Computed values

r2SCAN on HSE06 geometries run on ordered Hf₀.₅Zr₀.₅O₂ [Pc], Sc–Al complex (Sc_Hf–Al_Hf), polar orthorhombic phase, Hf and Zr in alternate (001) planes, charge -1, spin 1/2, about C1 symmetry, nucleus: Sc with 7 O at 2.04 to 2.58 Å, part of the defect, 2.58 Å from the atom with the most spin (remark: transition-metal guests' couplings missed their lab check; this charge is never the stable one) finished: scandium-45 isotropic hyperfine constant = -5.70 MHz, anisotropic hyperfine constant b of ⁴⁵Sc (A∥ = a + 2b) = 1.08 MHz
HSE06 run on a Ge vacancy near the interface of HfO2 on Ge(001), 0.5 Å into the Ge from interface 1, the upper (001) face of Ge against HfO2, at a site bonded to 2 Ge + 2 O (remark: one site in one model; one charge is only metastable; includes a wider rearrangement of the stack; not converged with the cell's size; this method missed its lab check) finished: ε_vert(-4→-3) − EV(Ge) = 0.88 eV, relaxation energy after the vertical transition from charge -4 to -3 = 0.15 eV, ΔQ (-3/-4) = 2.5 amu^½ Å
DD-r2SCAN run on α-quartz silicon dioxide, H–C complex (Hᵢ–C_Si), total magnetic moment 0 μB for q = +1 and 1 μB for q = 0, metastable configuration at q = +1 (remark: it has rearranged away from the named sites; one charge is never the lowest (negative U); one vibration describes it poorly; such values missed their lab check) finished: S (q = +1, from the q = 0 geometry) = 41, effective phonon energy ħΩ in charge state +1, along the +1/0 configuration coordinate = 68 meV, S (q = 0, from the q = +1 geometry) = 29, effective phonon energy ħΩ in charge state 0, along the +1/0 configuration coordinate = 73 meV, photoluminescence linewidth at 0 K for recombination of a conduction-band electron with the defect in charge state +1 = 0.56 eV, 0 K emission peak width (FWHM) for capture of a VBM hole by the 0 charge state = 0.87 eV
optB88-vdW//rev-vdW-DF2 run on NO adlayer on the Al/Ru-terminated RuAl(110) surface, supercell area of 1.01 nm² (remark: not checked against measurements) finished: average adsorption energy per adsorbate at a coverage of 1.0 nm⁻² (negative if bound) = -2.78 eV, average adsorption energy per adsorbate at a coverage of 3.9 nm⁻² (negative if bound) = -2.91 eV, average adsorption energy per adsorbate at a coverage of 5.9 nm⁻² (negative if bound) = -2.88 eV, average adsorption energy per adsorbate at a coverage of 7.9 nm⁻² (negative if bound) = -2.85 eV, average adsorption energy per adsorbate at a coverage of 8.9 nm⁻² (negative if bound) = -2.62 eV, average adsorption energy per adsorbate at a coverage of 11.8 nm⁻² (negative if bound) = -2.16 eV